Formula, Symmetry, Functional, Result
YPu2F8, C2/m, r2SCAN meta-GGA, magnetisation 0.69 T; spin polarisation at Fermi level 100 %
C6H12CuN2O4, P2_1/c, HSE06 hybrid DFT, sizes of the largest moments within atomic spheres (Cu) 0.73 μB
ZrTi2Ni2Pd2As4, Pm, r2SCAN meta-GGA, elastic constant (C46) 1.0 GPa
vanadium dioxyfluoride, Cc, r2SCAN meta-GGA, computed band gap 2.01 eV
Ba2Cu4SnGe3, P-4m2, r2SCAN meta-GGA, "electrons per atom (filled shells, Sn 5p) 3.1; band centre from the Fermi level (filled shells, Sn 5p) -2.81 eV; electrons per atom (filled shells, Ge 4s) 1.7; band centre from the Fermi level (filled shells, Ge 4s) -8.22 eV; electrons per atom (filled shells, Ge 4p) 3.5; band centre from the Fermi level (filled shells, Ge 4p) -2.42 eV"
Heusler Co2TiAl, Fm-3m, r2SCAN meta-GGA, states at the Fermi level per eV per atom of its element (Co 3d) 0.23; states at the Fermi level per eV per atom of its element (Ti 3d) 0.28; states at the Fermi level per eV per atom of its element (Al 3p) 0.16
Sr3YbMn2O8, Amm2, r2SCAN+U, "electrons per atom (filled shells, O 2p) 5.1; band centre from the Fermi level (filled shells, O 2p) -3.28 eV"
Th2N3H, P3m1, r2SCAN+SOC, valence spin splitting 120 meV; conduction spin splitting 0.00 meV; conduction spin splitting coefficient α 0.07 eV Å
La4SnGeN, Cmcm, r2SCAN meta-GGA, field gradient Vzz (Sn) -5.49 ×10²¹ V/m²; field gradient's asymmetry (Sn) 0.54; field gradient Vzz (Ge) -5.52 ×10²¹ V/m²; field gradient's asymmetry (Ge) 0.51; quadrupole coupling size (Ge) 26.1 MHz; highest NQR line (Ge) 4.26 MHz
Hf2TiTe4, C2/m, r2SCAN+rVV10, states at the Fermi level per eV per atom of its element (Hf 5d) 0.91; states at the Fermi level per eV per atom of its element (Ti 3d) 1.33; states at the Fermi level per eV per atom of its element (Te 5s) 0.004; states at the Fermi level per eV per atom of its element (Te 5p) 0.11
Zr2CBi2, R-3m, r2SCAN+rVV10, mean Bader charge (Zr) 1.62 e; mean Bader charge (C) -2.22 e; mean Bader charge (Bi) -0.51 e
K3SmTb2O6, C2/m, r2SCAN meta-GGA, volume 16.5 Å³/atom
BaCoV2O8, P-3, r2SCAN+U, formation energy -2.21 eV/atom
NiRh4, Immm, r2SCAN meta-GGA, plasma frequency 6.36 eV; rms Fermi velocity 3.88 ×10⁵ m/s; resistivity times mean free path 5.33 ×10⁻¹⁶ Ω m²; lowest plasma frequency 5.71 eV; highest plasma frequency 7.14 eV; resistivity times mean free path along best axis 4.34 ×10⁻¹⁶ Ω m²
Rb3OCl, Pnma, r2SCAN+rVV10, volume 28.5 Å³/atom
NaLiSnO3, C2/m, HSE06 hybrid DFT, computed least direct gap 4.88 eV; computed band gap with spin-orbit coupling 4.77 eV; computed least direct gap with spin-orbit coupling 4.88 eV